{"compound": "bare Ta(110) vs. methylated amorphous SiO2 standing in for SiOCH, σ(Si-CH3) = 2.8 nm⁻², σ(OH) = 1.4 nm⁻²", "system": "initial uptake of bis(ethylcyclopentadienyl)ruthenium with no inhibitor, precursor pressure of 10 Pa", "method": "transition-state theory on optB88-vdW//r2SCAN+rVV10 (no better than guessing on published processes)", "remark": "r2SCAN+rVV10 missed its lab check on sticking probabilities; first steps on ideal surfaces, not a film's selectivity; one patch of a glass that a learned potential made; the limits are for a further step that takes 1 s or no time; the slab may have a lower form; this approach missed its lab check on selectivity; uptake on SiOCH may be too high; uptake on Ta(110) may be too high", "lower limit of log10 of the uptake-rate ratio Ta(110)/SiOCH at 150 °C": 14.4, "maximum log10 ratio of uptake rates, Ta(110) over SiOCH, at 150 °C (upper bound)": 18.1}